First-principles data

B3LYP-D4/C-PCM with no outer waters run on [Ru(C2H3O2)(OH)(H2O)4] species in an aqueous medium, octahedral, singlet, ligand bound by 1 carboxyl O; ligand, in any protonation state: acetate finished: bond length from Ru to the ligand's carboxyl O = 2.091 Å, bond length from Ru to hydroxide = 2.078 Å, shortest bond length from Ru to water = 2.152 Å, longest bond length from Ru to water = 2.207 Å